{"formula": "β-Ga2O3", "case": "Li substituting for Ga (LiGa), Ga site type: 4 × O at mean 1.84 Å, spin polarization 1 μB at q = -1 and 0 μB at q = -2, metastable minimum used for q = -2", "xc": "HSE", "remark": "the host also self-traps holes; such energies were too low in their lab check", "vertical optical emission energy, defect to valence band, charge -2 before capture [eV]": 0.75, "vertical photoionization energy for hole emission from charge state -1 [eV]": 3.17}
{"formula": "cubic diamond (C)", "case": "substitutional Ga impurity (GaC), spin state with total moment 1 μB for defect charge 0 and 0 μB for defect charge -1", "xc": "r²SCAN", "remark": "such energies were too low in their lab check", "photon energy of vertical emission on electron capture at charge 0, if radiative [eV]": 3.51, "E_opt (vertical), electron photoionization to the conduction band from charge -1 [eV]": 3.77, "vertical optical emission energy, defect to valence band, charge -1 before capture [eV]": 0.59, "vertical photoionization energy for hole emission from charge state 0 [eV]": 0.85}
{"formula": "zinc-blende GaAs", "sg": "F-43m", "case": "Ru on Ga's site, net spin 0 μB at charge +1 and 1 μB at charge 0", "xc": "DD-r²SCAN", "remark": "such values missed their lab check", "photon energy of vertical emission on electron capture at charge +1, if radiative [eV]": 0.56, "E_opt (vertical), electron photoionization to the conduction band from charge 0 [eV]": 0.87, "vertical optical emission energy, defect to valence band, charge 0 before capture [eV]": 0.48, "vertical photoionization energy for hole emission from charge state +1 [eV]": 0.79}
{"formula": "α-Al2O3", "case": "P substituting for O (PO), spin state with total moment 0 μB for defect charge +5 and 1 μB for defect charge +4", "xc": "HISS", "remark": "it has rearranged away from the named sites; an unsure charge correction; such values missed their lab check", "photon energy of vertical emission on electron capture at charge +5, if radiative [eV]": 5.32, "E_opt (vertical), electron photoionization to the conduction band from charge +4 [eV]": 8.15, "vertical optical emission energy, defect to valence band, charge +4 before capture [eV]": 1.30, "vertical photoionization energy for hole emission from charge state +5 [eV]": 4.12}
{"formula": "ordered Hf0.5Zr0.5O2", "sg": "Pc", "case": "H at an interstitial site (H_i), spin state with total moment 0 μB for defect charge +1 and 1 μB for defect charge 0", "xc": "HISS", "remark": "one charge is never the lowest (negative U); the host also self-traps holes; such values missed their lab check", "vertical optical emission energy, defect to valence band, charge 0 before capture [eV]": 4.79}
{"formula": "beta-Si3N4", "case": "Re substituting for Si (ReSi), total magnetic moment 0 μB for q = -1 and 1 μB for q = -2, metastable configuration at q = -1", "xc": "DD-r²SCAN", "remark": "one charge is never the lowest (negative U); such values missed their lab check", "photon energy of vertical emission on electron capture at charge -1, if radiative [eV]": 3.04, "E_opt (vertical), electron photoionization to the conduction band from charge -2 [eV]": 4.84, "vertical optical emission energy, defect to valence band, charge -2 before capture [eV]": 2.11, "vertical photoionization energy for hole emission from charge state -1 [eV]": 3.91}
{"formula": "4H-SiC", "case": "B substituting for Si complexed with a C monovacancy (BSi–VC), C at the h site, Si at the k site, total moment 0 μB for q = +1 and 1 μB for q = 0, metastable geometry for q = +1", "xc": "HSE", "remark": "such energies were too low in their lab check", "photon energy of vertical emission on electron capture at charge +1, if radiative [eV]": 0.59, "E_opt (vertical), electron photoionization to the conduction band from charge 0 [eV]": 1.54, "vertical optical emission energy, defect to valence band, charge 0 before capture [eV]": 1.61, "vertical photoionization energy for hole emission from charge state +1 [eV]": 2.55}
{"formula": "wurtzite AlN", "sg": "P63mc", "case": "C at an interstitial site (C_i), total magnetic moment 1 μB for q = -1 and 0 μB for q = -2, metastable configuration at q = -1", "xc": "HISS", "remark": "such values missed their lab check", "photon energy of vertical emission on electron capture at charge -1, if radiative [eV]": 0.74, "E_opt (vertical), electron photoionization to the conduction band from charge -2 [eV]": 2.82, "vertical optical emission energy, defect to valence band, charge -2 before capture [eV]": 3.80, "vertical photoionization energy for hole emission from charge state -1 [eV]": 5.88}